Simulation summary

cubic Hf-Rh-Cu compound HfRh₂Cu (Fm3̄m) by DFT-r2SCAN -> atomic volume 14.8 Å³ per atom
monoclinic Ag₇S₂F₂ (C2/m) by DFT-r2SCAN -> formation energy per atom -0.44 eV per atom